First-principles data

crystal  symmetry  case  method  remark  result
Co2AgCu2  P3m1  -  HSE12  -  DOS within ~0.4 eV of EF 0.252 states/eV per atom; spin polarization near EF -16.99 %; maximum local spin moment 2.253 Bohr magnetons
rhombohedral double perovskite Ba2BiSbO6  -  -  SevenNet-0 (machine-learned potential)  -  formation energy from the elements -2.09 eV/atom
InAl4N2P3  Cm  -  DFT (PBEsol)  -  a-axis lattice constant 6.294 angstrom; lattice constant b 3.646 angstrom; cell parameter along the c axis 15.11 angstrom; crystal density 3.323 g/cc; ⟨dNN⟩ 2.109 angstrom; mean interatomic distance between indium and its 3 nearest neighbouring atoms 2.212 angstrom
SbGaSe2Te  Pm  sheet, 2L  r²SCAN+D3(BJ)  doubtful  CBM depth below vacuum 5.44 eV
FeCu2Co2Pt4  Cm  -  EAM (force field)  -  volume per atom 12.6 Å³/atom
(100)-oriented HfTaC2 surface  P4/nmm  d_slab = 9.6 Å  DFT (PBEsol)  -  workfunction 3.82 eV
Ba3Sr3ZrO8  C2/m  -  DFT (PBEsol)  -  θD from elastic constants 376.1 K
(101)-oriented MoCo3Al2 surface  P4/mmm  d_slab = 10.5 Å  hybrid DFT (HSE06)  doubtful: it includes the strain energy of another functional's geometry  surface energy 2.99 J m⁻²
V4Mo  -  (0001) film, film thickness ~9 Å, {111}-oriented with respect to the parent cubic axes, Ti in place of the outermost V  DFT (PBEsol)  -  ⟨dNN⟩ 2.525 angstrom; thickness excluding van der Waals radii 7.839 angstrom; dNN between a substituted site and the rest of the film 2.618 angstrom
MgLaCuZn  F-43m  gold atom occupying a magnesium lattice site, 1 out of 8  DFT (r2SCAN)  -  a-axis lattice constant 6.940 angstrom; average nearest-neighbor distance at the 8-coordinate dopant site 3.016 angstrom; volume change per atom -0.981 %
In4AlP5  I-4m2  -  MGGAC  -  effective mass of electrons 0.19 m0
(10-10)-oriented Ta2W9Mo surface  P-3m1  d_slab = 7.8 Å  DFT (PBEsol)  -  DOS within ~0.2 eV of EF 0.806 states/eV per atom
CrPd2O6  -  neutral vacancy on the oxygen sublattice (next to 1 Cr and 2 Pd) in a sheet, 27-site supercell  PBEsol+U  doubtful: the run may have ended in a false, metastable or unconverged electronic or spin state  CBM depth below vacuum 7.22 eV
Sc6CoTe2  P-62m  neutral tellurium-on-scandium antisite defect (13-fold site), 27-site supercell  DFT (r2SCAN)  -  mean outward relaxation of the nearest neighbours around the defect 0.116 angstrom; max. displacement of host atoms 0.581 angstrom
La6Ru2Zn  C2/m  (010) surface, 5.2 Å film  hybrid DFT (HSE06)  doubtful: it includes the strain energy of another functional's geometry  surface energy 0.51 J m⁻²
In2GaAlAs4  P3m1  magnesium atom occupying an indium lattice site (site 1 of 2), 1 out of 8  DFT (r2SCAN)  -  a-axis lattice constant 4.127 angstrom; cell parameter along the c axis 13.78 angstrom; average nearest-neighbor distance at the 4-coordinate dopant site 2.558 angstrom; volume change per atom -0.766 %
CdZnTe2  R3m  gallium atom occupying a zinc lattice site, biaxially strained by -3% in the (0001) plane ({111} in cubic notation), substituted fraction 1/7  DFT (PBEsol)  -  a-axis lattice constant 4.289 angstrom; cell parameter along the c axis 22.65 angstrom; average nearest-neighbor distance at the 4-coordinate dopant site 2.706 angstrom; volume change per atom 1.108 %
(100)-oriented LaPdAuSn2 surface  P4/nmm  d_slab = 9.2 Å  r²SCAN+SOC  -  workfunction 4.13 eV
MnFe4Co2  Fmm2  -  DFT (LDA)  -  DOS within ~0.4 eV of EF 1.187 states/eV per atom; spin polarization near EF -11.57 %; maximum local spin moment 2.607 Bohr magnetons
GaAlPSb  Cm  -  PET-OMAD-S (machine-learned potential)  -  formation energy from the elements -0.25 eV/atom
Ni7Cu5  Pmm2  -  MACE-MPA-0 (machine-learned potential)  -  bulk modulus B 168 GPa
BaPtN  P42/mmc  -  AM05  -  DOS within ~0.4 eV of EF 0.304 states/eV per atom
(10-10)-oriented U2Co3Si surface  P63/mmc  d_slab = 13.1 Å  DFT (PBEsol)  -  workfunction 3.52 eV
Cu3AgGe2S6  P1  -  DFT (r2SCAN)  -  harmonic average of the effective mass of holes over crystal directions 0.309 m0; mixing energy relative to Cu2GeS3 and Ag2GeS3 in the Cc structure 10.92 meV/atom